First-principles data

r2SCAN with HSE06 band edges run on Li8Ta2O9 (space group P-1), Mg(Li), Wyckoff 2i, at 0.29 0.63 0.05 in direct coordinates (remark: further charges may be stable) finished: zero-phonon transition energy for hole capture by the q = 0 defect = 4.77 eV, Franck-Condon shift d_FC for capture of a hole by a center of charge 0 = 0.98 eV, average phonon energy for hole capture in charge state 0 = 90 meV, lower bound on the Huang–Rhys factor S for hole capture in charge state 0 = 10.9, classical nonradiative hole-trapping barrier (defect charge 0 before capture) = 3.67 eV, free-to-bound emission peak (radiative hole capture, initial q = 0) = 3.79 eV